* Ga₇AlN₈ (space group Cm), Si_N (site 2 of 6), on 1 of 24 sublattice sites: DFT (r2SCAN) energy of substitution 6.06 eV
* zinc-blende GaAs (space group F-43m), Te substituting for As, 1 in 16: DFT (LDA) (remark: doubtful: it includes the strain energy of another functional's geometry) energy of substitution 1.08 eV
* WMoSe₄ (space group P-6m2), Sb_W, on 1 of 4 sublattice sites: DFT-PBE (remark: doubtful: it includes the strain energy of another functional's geometry) energy of substitution 4.32 eV
* epsilon-HfH₂ (space group I4/mmm), W_Hf, on 1 of 16 sublattice sites: r2SCAN+rVV10 (remark: doubtful: it includes the strain energy of another functional's geometry) energy of substitution 3.15 eV